First-principles data

clean Si(111)-2×2 with adatoms, band of the Si-H stretch of SiH bonded to four Si (one mode per cell) at the reacting site after the step Si2H6(g) → Si2H5* + H* (at an adatom and the nearest rest atom (bare Si and bare Si)), cell covering 1.5 square nanometres by r2SCAN+rVV10 (remark: the product may have lower forms) → harmonic frequency 2119 cm-1, ν_anh (Morse estimate) 2035 cm-1, harmonic vibrational frequency upon H-to-D isotopic substitution 1526 cm-1
α-Ge, H interstitial (H_i), exp. lattice, q = -1, C3v by r2SCAN (remark: the cell may be too small) → H–Ge bond length at the defect (64-site supercell, single k-point) 1.641 angstrom, total spin magnetic moment 0 Bohr magnetons
gas-phase CoO2 fragmenting into CoO and atomic oxygen by ωB97M-V//ωB97X-D3(BJ) (remark: not checked against measurements; a ground state's spin is unsure; spin-contaminated) → bond dissociation energy at 0 K 3.32 eV
gaseous SnH3(SiMe3), name: trihydrido(trimethylsilyl)tin by ωB97X-D3(BJ) → centre-to-ligand Sn–H distance 1.711 angstrom, r(Sn-Si) 2.538 angstrom, angle H-Sn-H 107 deg, H-Sn-Si bond angle 112 deg
bare Cu(111), reaction Hf(NMe2)4 → C8H23HfN4* + H* (by C-H scission; Hf(NMe2)4 = tetrakis(dimethylamido)hafnium) at a full inhibitor layer of 1-hexyne (bound by BuCCH → C6H9* + ½ H2; 6.1 per nm²), 1.48 nm² cell, gas at 10 Pa by transition-state theory on optB88-vdW//r2SCAN+rVV10 (remark: not checked against measurements; a surface atom is drawn up, over an unknown barrier; from a constrained structure, not a true saddle; with estimated vibrations) → log10 of the forward rate constant from the adsorbed state (s⁻¹) at 250 °C -34.9
Nb2B3 in Cmcm, No. 63 by RPBE + Boltzmann transport (remark: the same calculation in r2SCAN missed its lab check) → electron mean free path in the a direction at 295 K, as the ρλ product over the electron-phonon resistivity 8.92 nm, b-axis electron mean free path at 295 K, ρλ/ρph 8.62 nm, phonon-limited electron mean free path at 295 K along the c axis, calculated as ρλ divided by the phonon-limited resistivity 9.49 nm, current-weighted electron mean free path along the a axis at 295 K 9.85 nm, b-axis electron mean free path at 295 K (current-weighted average) 9.38 nm, current-weighted electron MFP along c at 295 K 10.3 nm
gas-phase reaction SnCl3(NHMe) → SnHCl3 + HN=CH2 by transition-state theory on ωB97M(2)//PBE0-D3(BJ) (remark: not checked against measurements) → log10 of the high-pressure-limit rate constant in s⁻¹ at 200 °C -16.3, log10 of the high-pressure-limit rate constant in s⁻¹ at 300 °C -11.2, log10 of the high-pressure-limit rate constant in s⁻¹ at 400 °C -7.6
SiCl2CH3(ads) → CH3(ads) + SiCl2(ads) on mixed-terminated (Co/Si) CoSi(100) by harmonic transition-state theory on optB88-vdW//rev-vdW-DF2 (remark: the same calculation in rev-vdW-DF2 missed its lab check on barriers) → log10 of the forward rate constant in s⁻¹ at 200 °C 1.2, log10 of the forward rate constant in s⁻¹ at 300 °C 3.2, log10 of the forward rate constant in s⁻¹ at 400 °C 4.6, log10 of the reverse rate constant in s⁻¹ at 300 °C, per site at unit coverages 8.2
Zn-Ge co-doped wurtzite GaN with 16.7% Zn and 16.7% Ge on the cation sites, no applied stress, one SQS realization with cell contents Ga32Zn8Ge8N48 by r2SCAN+rVV10 (remark: this method missed its lab check) → basal-plane high-frequency permittivity ε∞,11, 3 ∥ c 5.64, optical dielectric constant along the c-axis 5.82
the reaction CCN* → CN* + C* on Rh(211) by harmonic transition-state theory on RPBE//rev-vdW-DF2 → log10 of the forward rate constant in s⁻¹ at 200 °C 4.0, log10 of the forward rate constant in s⁻¹ at 300 °C 5.5, log10 of the forward rate constant in s⁻¹ at 400 °C 6.6, log10 of the reverse rate constant in s⁻¹ at 300 °C, per site at unit coverages -3.1
gas-phase reaction [B(SiH3)3]2 → 2 B(SiH3)3 by a collision-limit estimate on ωB97M-V//PBE0-D3(BJ) (remark: not checked against measurements) → log₁₀ of the upper-bound high-pressure-limit rate coefficient in s⁻¹ at 200 °C -3.0, log₁₀ of the upper-bound high-pressure-limit rate coefficient in s⁻¹ at 300 °C 1.3, log₁₀ of the upper-bound high-pressure-limit rate coefficient in s⁻¹ at 400 °C 4.2
a-In-Zn-O (cation ratio In:Zn = 1:5), Zn atom (bonded to 5 O; 3.31 Å from the defect) at interstitial H (charge -1; as H on metal; nearest metals Zn at 1.6 Å, Zn at 1.7 Å, Zn at 2.4 Å, Zn at 2.6 Å and Zn at 3.1 Å) by r2SCAN (remark: such values missed their lab check; a learned potential made the glass; usually not the lowest form at this charge) → ⁶⁷Zn quadrupolar coupling constant C_Q 22.3 MHz, quadrupolar asymmetry 0.51